DFT results

NF3 on GaN(0001) where each top Ga atom carries either OH (three in four) or H2O (one in four), coverage 0.95 per nm², reacted: split into NOF (with O from the surface, unbound) and 2 × F (on Ga), 2 F-N bonds opened by RPBE-D3//r²SCAN+rVV10 (remark: not checked against measurements; the slab has an unscreened polarization field; the surface is metastable, as it has a lower form; other products may be lower) → reactive adsorption energy from the gas (negative if exothermic) -3.66 eV
H-covered 4H-SiC(0001) with one adatom bound to each topmost Si, etch step (*C)3Si• + F2(g) → (*C)3SiF + F(g) (the dangling bond taking F from F2), 0.98 nm² cell by HSE06-D3(BJ)//r²SCAN+rVV10 (remark: not checked against measurements; on the hexagonally stacked one of this polytype's two terraces; other bonds change too) → reaction energy (from the separated reactants to the separated products) -5.04 eV, reaction energy (from the separated reactants to the adsorbed products, before desorption) -7.17 eV, desorption energy of the gaseous product 2.13 eV
the gas-phase dissociation Pt(OH)(hfac)⁺ → Pt(OH) + hfac⁺ (rearranged), hfac: hexafluoroacetylacetonato by ωB97M-V//ωB97X-D3(BJ) (remark: not checked against measurements) → dissociation energy at 0 K 4.69 eV
polar orthorhombic HfO2 (No. 29), Sc substitutional on Hf next to a Mg substitutional on Hf (Sc_Hf–Mg_Hf), charge 0, spin 1/2, about C1 symmetry, nucleus: Hf with 7 O at 2.05 to 2.21 Å, 2.16 Å from the atom with the most spin by r²SCAN on HSE06 geometries (remark: a lower, rearranged state exists; the electron may be partly the host's own; the isotropic part lacks core polarization) → isotropic ¹⁷⁷Hf hyperfine coupling a -18.2 MHz, axial ¹⁷⁷Hf hyperfine coupling b (A∥ = a + 2b) 0.54 MHz